formula & space group & system & theory & remark & mean distance from the Cd site to its 2 nearest neighbours [Å] \\
\hline
BaCdCl2F2 & R-3m & with the lattice vectors of BaHgF2Cl2 & GGA-PBEsol & doubtful & 2.352 \\